DFT results

formula	space group	system	method	remark	result
hydroxylated (0001) slab of hexagonal La<sub>2</sub>O<sub>3</sub> (OH coverage: 10.0 nm⁻²)	-	Cl atom (bonded to Mo, and to La of the surface; accepting 2 H bonds from O) of intact adsorbed MoO2Cl2, coverage 0.83 per nm²	r²SCAN on r²SCAN+rVV10 geometries	one of several forms of this termination; the surface is metastable, as it has a lower form; partly dissociated, with a bond stretched by over 18%; a bond of the surface opens	ground-state Bader charge of Cl -0.72 e
Ga1 In1 O4 Zn1	P2/m, No. 10	Li<sub>Zn</sub>-Hf<sub>In</sub>, Ga and Zn ordered in rows, charge +1, spin 1/2, on the In site with 6 O at a mean 2.19 Å, about C1 symmetry, nucleus: O with 2 Ga at 1.91 to 2.11 Å and 2 Zn at 1.98 to 2.02 Å, 2.67 Å from the atom with the most spin	r²SCAN on HSE06 geometries	-	¹⁷O C<sub>Q</sub> -2.17 MHz; spin density integrated over the atom's Voronoi cell 0.046 electrons
aqueous oxidation of the Ge-Ge bond of Ge(OGeH3)3-GeH3 (a cluster model of germanium under its native oxide) by HO2⁻	-	3 further explicit waters, etchant at 1 mol/L, multistep oxidation	r²SCAN-D4/SMD//B3LYP-D4	this method missed its lab check	Gibbs free energy of association of the separated reactants into the reactant complex at 25 °C 11.1 kJ/mol; G<sub>rel</sub> of the 1st TS (forming Ge–O bond, 25 °C, zero at separated reactants) 20.4 kJ/mol; ΔG(INT) vs. separated reactants (adduct, 25 °C) -0.1 kJ/mol; Gibbs free energy of TS2 (Ge–O bond formation, Ge–Ge and O–O bond cleavage) relative to the separated reactants at 25 °C 23.0 kJ/mol; G(product complex) − G(separated reactants) at 25 °C -358.1 kJ/mol
short-circuited CoSi<sub>2</sub>(001)/Hf<sub>0.5</sub>Zr<sub>0.5</sub>O<sub>2</sub>(001)/CoSi<sub>2</sub>(001) capacitor with a ferroelectric Pca2_1 film and Si-terminated electrodes	-	8 cation planes thick, ordered alloy, fluorite-type CoSi2 strained to fit the film, abrupt single-domain model, polarization counted from cubic fluorite, with 1/2 O added for each outermost cation at its top interface, polarized toward the top interface	r²SCAN+rVV10	not checked against measurements	average out-of-plane polar off-centering of cations relative to anions in the bulk 0.29 angstrom